Simulation summary

[r2SCAN meta-GGA] GeNb3S6 (P63/mcm): width of the photon-energy range with hyperbolic dispersion = 0.01 eV, average interband contribution to Im(ε) in the 800–2500 nm range = 2.0
[r2SCAN meta-GGA] La2RhAgAu (P21/m): width of the photon-energy range with hyperbolic dispersion = 0.00 eV, average interband contribution to Im(ε) in the 800–2500 nm range = 35
[r2SCAN meta-GGA] hexagonal Zr5As3S (P6_3/mcm): width of the photon-energy range with hyperbolic dispersion = 0.00 eV, average interband contribution to Im(ε) in the 800–2500 nm range = 39
[r²SCAN+rVV10] Sr2Pd3PtBi4 (P-4m2): width of the photon-energy range with hyperbolic dispersion = 0.00 eV, average interband contribution to Im(ε) in the 800–2500 nm range = 35
[r²SCAN+rVV10] hexagonal CaCu (P6_3/mmc): width of the photon-energy range with hyperbolic dispersion = 0.00 eV, average interband contribution to Im(ε) in the 800–2500 nm range = 24
[r2SCAN meta-GGA] orthorhombic CaAg3In2 (Cmcm): width of the photon-energy range with hyperbolic dispersion = 0.00 eV, average interband contribution to Im(ε) in the 800–2500 nm range = 45
[r2SCAN meta-GGA] tetragonal SrScPt2Al (I-4m2): width of the photon-energy range with hyperbolic dispersion = 0.00 eV, average interband contribution to Im(ε) in the 800–2500 nm range = 23
[r2SCAN meta-GGA] tetragonal In2Sn (I4/mmm): width of the photon-energy range with hyperbolic dispersion = 0.00 eV, average interband contribution to Im(ε) in the 800–2500 nm range = 75
[r2SCAN meta-GGA] orthorhombic Ni5RuGa6 (Cmmm): width of the photon-energy range with hyperbolic dispersion = 0.00 eV, average interband contribution to Im(ε) in the 800–2500 nm range = 30
[r2SCAN meta-GGA] tetragonal LaNi2Ga2 (I4/mmm): width of the photon-energy range with hyperbolic dispersion = 0.00 eV, average interband contribution to Im(ε) in the 800–2500 nm range = 31
[r2SCAN meta-GGA] ScMgZrCu (P4mm): width of the photon-energy range with hyperbolic dispersion = 0.00 eV, average interband contribution to Im(ε) in the 800–2500 nm range = 39
[r2SCAN meta-GGA] PdAg2Al6 (Immm): width of the photon-energy range with hyperbolic dispersion = 0.00 eV, average interband contribution to Im(ε) in the 800–2500 nm range = 9.9
[r2SCAN meta-GGA] tetragonal La2PdAl7 (I4_1md): width of the photon-energy range with hyperbolic dispersion = 0.00 eV, average interband contribution to Im(ε) in the 800–2500 nm range = 45
[r2SCAN meta-GGA] Y2NiZn2 (C2/m): width of the photon-energy range with hyperbolic dispersion = 0.00 eV, average interband contribution to Im(ε) in the 800–2500 nm range = 42
[r2SCAN meta-GGA] monoclinic La3IrPd (C2/m): width of the photon-energy range with hyperbolic dispersion = 0.00 eV, average interband contribution to Im(ε) in the 800–2500 nm range = 34
[r2SCAN meta-GGA] orthorhombic Ca3Ni6Sn5 (Immm): width of the photon-energy range with hyperbolic dispersion = 0.00 eV, average interband contribution to Im(ε) in the 800–2500 nm range = 33